DFT results

DFT-r2SCAN gives a (110) slab of AlGa2Zr [I-4m2] a surface energy γ of 1.68 J m-2.
the study of a defect (r²SCAN, against HSE06's band edges, with one trapped carrier's self-interaction removed) gives substitutional Te on the I site (TeI) in Sr8PN3I4 [R-3m] a ΔHf of the defect at EF = E_VBM + Eg/2 in its most favorable growth limit of 0.78 eV, a defect-related photoluminescence (PL) peak energy of 1.46 eV and a defect capture barrier Eb (classical) of 1.06 eV.